Calculated properties

[LDA on r2SCAN+rVV10 geometries] a shorted capacitor of polar (Pca21) Hf0.5Zr0.5O2 (001) between Si-ended CoSi2(001) electrodes, 8 cation planes thick, ordered alloy, fluorite-type CoSi2 strained to fit the film, abrupt single-domain model, polarization counted from cubic fluorite, with 1 O added for each outermost cation at its top interface (remark: not checked against measurements; the electrode is strained by up to 5.1%; an electrode reconstructed): change in mean electron barrier of both interfaces on polarization reversal (Pup − P_down) = -0.15 eV, net energy change on reversing the polarization from down to up = -0.08 J/m^2